Calculated properties

PbF3 [Fm-3m]
functional: vdW-DF3-opt2
remark: doubtful: it includes the strain energy of another functional's geometry
formation energy: -2.2 eV/atom

V2NP [P6_3/mmc]
functional: TPSS
formation energy: -0.9 eV/atom

SrRh2As2 [P3221]
functional: r2SCAN+rVV10
remark: doubtful: it includes the strain energy of another functional's geometry
formation energy: -0.9 eV/atom

Ge3Si6C [Cm]
functional: MACE-MPA-0 (machine-learned potential)
formation energy: 0.2 eV/atom